Simulation summary

Crystal  Symmetry  Case  Theory  Nearest-neighbor distance averaged over all atoms [Å]  Distance between the top and bottom atomic planes of the slab [Å]  Shortest interatomic contact [Å]
Ti5AlPb2  I4/mcm  (100) surface, 10.6 Å film  r2SCAN  2.703  9.259  2.607